Calculated properties

ωB97M-V//ωB97X-D3(BJ) gives the gas-phase protolysis MoO2Br2 + HN(CH3)2 → MoO2(N(CH3)2)Br + HBr (remark: this method missed its lab check on transition metals' reaction enthalpies) a molar reaction enthalpy Δ_rH at T = 298 K of 10.9 kJ mol⁻¹, a ΔG_r at 1 bar and 100 °C of 17.8 kJ mol⁻¹, a ΔG_r at 1 bar and 200 °C of 19.8 kJ mol⁻¹, a ΔG_r at 1 bar and 300 °C of 21.6 kJ mol⁻¹ and a ΔG_r at 1 bar and 400 °C of 23.4 kJ mol⁻¹.
r2SCAN-D4//ωB97X-D3(BJ) gives the gas-phase reaction WF6 + HOSiH2OSiH2OH → W(OSiH2OSiH2OH)F5 + HF (second reactant: a molecular model of a pair of neighbouring silanols; surface modeled: silica) (remark: not checked against measurements) a molar reaction enthalpy Δ_rH at T = 298 K of -14.8 kJ mol⁻¹.